DFT results

Calculations on a vacancy of Si in zinc-blende SiGe [F-43m] (an ordered alloy, charge -3, spin 1/2, about C2v symmetry, nucleus: Ge with 4 Si at 2.40 to 2.41 Å, 4.16 Å from the atom with the most spin, mean of 4 alike) with hybrid DFT (HSE06) (remark: the isotropic part lacks core polarization) yield a ⁷³Ge A-tensor principal component with the smallest absolute value of -5.28 MHz, an intermediate-magnitude principal value of the ⁷³Ge hyperfine tensor of -5.44 MHz and a ⁷³Ge A-tensor eigenvalue of largest magnitude of -8.40 MHz.